Computed values

At the HSE06 hybrid DFT level, BeB₉O₁₆H₃ in P1 shows a calculated band-gap energy of 9.56 eV.
At the r2SCAN meta-GGA level, the (311) surface of NaBaTaReO6 in F-43m shows a specific surface energy of 1.46 J/m².
According to r2SCAN meta-GGA, intermetallic La₂Co₄Cu₅Ag in Cmmm (remark: the magnetic order is undecided) has a total magnetic moment per atom of 0.47 μ_B/atom.
At the r2SCAN+U level, zinc nickel oxide (ZnNiO₂) in R3̄m shows a crystallographic density D_x of 6.86 g/cm^3 and an E_compound − E_competing phases of 61 meV/atom.